DFT results

| Crystal | Symmetry | Case | Method | Remark | Result | experiment |
|---|---|---|---|---|---|---|
| N1 P3 Pt2 | P2₁, monoclinic | - | HISS | doubtful: it includes the strain energy of another functional's geometry | energy of mixing ΔE_mix (reference states: PtN₂ and PtP₂, both in space group Pa3̄) 106.2 meV per atom | - |
| TiAlH6 | R-3 | - | PET-OMat-S (machine-learned potential) | doubtful: it relaxed to a cell whose proportions differ from the given one's by over 8% | elastic stiffness c44 36.86 GPa; Hill-averaged Poisson ratio 0.269; aggregate compressional wave velocity V_P 5.491 km s⁻¹; v_t (polycrystal) 3.085 km s⁻¹; Debye temperature derived from elastic moduli 498.3 K | - |
| As1 In2 N1 | P4̄m2, tetragonal | -2.4% biaxial (001) strain at constant perpendicular cell length | DFT-LDA | - | density of states within about 0.2 eV of the Fermi energy 0.206 states/eV per atom; mean Fermi velocity ⟨v_F⟩ 3.138 10⁵ m/s; strain energy 15.45 meV per atom; average in-plane stress (tensile positive) -5.200 GPa | - |
| antiperovskite Sc₃AlC | Pm3̄m, cubic | - | PET-OMAD-S (machine-learned potential) | - | aggregate compressional wave velocity V_P 7.981 km s⁻¹; v_t (polycrystal) 5.027 km s⁻¹; Debye temperature derived from elastic moduli 630.5 K | - |
| Bi2 Ca1 O6 Ti1 | R3, rhombohedral | - | DD-r2SCANH+SOC | - | calculated band gap E_g 4.07 eV | - |
| Ge1 P1 Te3 | R3̄, rhombohedral | under biaxial strain of -3% in the (0001) plane | vdW-DF3-opt2 | - | calculated band gap E_g 0.00 eV | - |
| ordered Ga₀.₈Al₀.₂As | R3m, rhombohedral | - | PET-MAD-S 1.6+D3(BJ) (machine-learned potential) | - | lowest ω_opt(Γ) (< 0 if imaginary) 44.04 cm^-1; lattice thermal conductivity (κ_xx + κ_yy + κ_zz)/3 at 300 K 31.77 W/(m·K); lattice thermal conductivity κ_⊥ (normal to c) at 300 K 35.71 W/(m·K); average lattice thermal conductivity of the isotopically pure crystal at 300 K 32.30 W/(m·K) | - |
| Cs2 Na1 Se2 Ta1 Te2 | C2, monoclinic | - | GGA-PBEsol | - | aggregate compressional wave velocity V_P 2.061 km s⁻¹; v_t (polycrystal) 1.063 km s⁻¹; Debye temperature derived from elastic moduli 106.0 K | - |
| As2 Cd2 O8 Sr1 | R3̄, rhombohedral | - | AK13 | - | m_e* 0.38 m_0 | - |
| D03 Cu₃Al | - | -1% strain applied along the [001] axis | EAM (force field) | - | average volume per atom 13.2 Å³ per atom | - |
| F6 Ga1 V1 | R3̄, rhombohedral | under biaxial strain of +0.75% in the (0001) plane | TM | - | average volume per atom 11.7 Å³ per atom | - |
| Cd1 Cu2 Se4 Si1 | I4̄2m, tetragonal | - | DFT-LDA | - | m_e* 0.05 m_0 | - |
| ordered Mg₀.₂₅Hg₀.₅Zn₀.₂₅Te | P3m1, trigonal | constrained to the CdHg₂ZnTe₄ lattice | evGW0@r2SCAN | - | calculated lowest direct band-gap energy E_dir 0.838 eV | - |
| L12 Fe3Ga | Pm-3m | - | vdW-DF2 | - | density of states within about 0.2 eV of the Fermi energy 0.561 states/eV per atom; mean Fermi velocity ⟨v_F⟩ 2.619 10⁵ m/s; spin polarisation of the electronic states near the Fermi level -34.90 %; largest local spin magnetic moment μ_spin 2.371 Bohr magnetons | Fe3Ga (Fm-3m): ordered moment = 1.5 μB (for Fe, 298 K, site A) |
| beta-Nb₂C | P3̄1m, trigonal | - | HSE06 hybrid DFT | - | calculated band gap E_g 0.00 eV | NbC0.5 (alloy, orthorhombic): band gap = 0 eV (a metal, no gap) |
| F2 I1 Na1 | P6₃/mmc, hexagonal | - | PET-MAD-S 1.6 (machine-learned potential) | - | enthalpy of formation -1.94 eV atom⁻¹ | - |